Crystal, Symmetry, Case, Theory, Remark, Result
CaO6Br2, C2/c, -, AM05, doubtful: the result may have an error that comes from the set-up or the analysis, mean electron mass 0.97 electron masses
Sn3Zr2SSe9, P3m1, +3% strain applied along the [11-20] axis, rev-vdW-DF2, -, "energy relative to the unstrained cell 6.314 meV/atom; uniaxial stress, positive in tension 2.602 GPa"
vanadium indium aluminum carbide V4InAlC2, P-6m2, under 3 GPa, SOGGA, -, density of states within about 0.2 eV of the Fermi level 0.575 states/eV per atom
HgMg3Se2Te2, R3m, -, r2SCAN, -, mean electron mass 0.14 electron masses